At the DFT-r2SCAN level, BeCd2SSe2 (P3m1) shows a ΔHf of -0.5 eV/atom.
At the DFT-HSE06 level, Ta₂NbCN₂ (Cm, #8) shows a ΔHf of -1.0 eV/atom.
At the DFT-PBEsol level, TiNiGa (I4mm, #107) shows a bulk elastic modulus of 157 GPa.
According to rVV10, In₂CdF₄ (I4/mmm, #139) (ε_biax = +3.6% in the (001) plane) has an E_strain of 12.63 meV/atom and a mean in-plane stress σ∥ (positive = tensile) of 3.099 GPa.
According to DFT-HSE06, CrB-type NbB has a calculated band-gap energy of 0.0 eV. As measured, it has a band gap of 0 eV (B_f, a metal, no gap).
According to DFT-r2SCAN, Ti₂GaGe₃ (Amm2, #38) (ε_biax = +1.6% in the (001) plane) has a calculated band-gap energy of 0.0 eV.
At the DFT-PBEsol level, Ba₂Sr₂AsSbCl₂ (P2/m, #10) (remark: without LO-TO splitting) shows an ω_max(Γ) of 150 cm-1.
At the DFT-PBEsol level, Pb₃S₂Se (C2/c, #15) (ε_biax = -0.8% in the (001) plane) shows a wavenumber of the lowest-lying optical phonon at the Brillouin zone centre (negative if imaginary) of 42.06 cm-1.
According to HISS, MnRu₂As (Fm3̄m, #225) has a calculated band-gap energy of 0.0 eV.
At the DFT-HSE06 level, Ga₄Al₃NAs₆ (R3m, #160) shows a V/N of 21 Å³/atom.
According to DFT-r2SCAN, Rb₂PdO₂ (Immm, #71) has a total (electronic + ionic) dielectric constant of 9.
At the DFT-HSE06 level, RaAlInTe₄ (I222, #23) (+2.4% axial strain along [100] at fixed cross-section) shows a calculated band-gap energy of 2.1 eV.
At the HSE03 level, Ir₂MgAl (P4/mmm, #123) shows a wavenumber of the lowest-lying optical phonon at the Brillouin zone centre (negative if imaginary) of 120.0 cm-1.
According to DFT (LDA), Be₂Zn₃CdSe₄Te₂ (P1, #1) has a calculated band-gap energy of 1.3 eV.
At the TM level, B₄N₂PAs (P3m1, #156) (at p = 6 GPa) shows a V/N of 9 Å³/atom.
At the PET-OMAD-S (machine-learned potential) level, RbLiCdS2 (I-4m2) shows a V/N of 24 Å³/atom.